Formula & Space group & Case & Method & Surface energy [J/m²] \\
\hline
Sc3Pd4Ge4 & Immm & (121) surface & r2SCAN+rVV10 & 1.5 \\
Fe$_2$TiIn(331) surface & Fm$\bar{3}$m & - & r²SCAN & 1.6 \\